First-principles data

CoVO3 (No. 2) | r2SCAN+U | volume 10 A^3/atom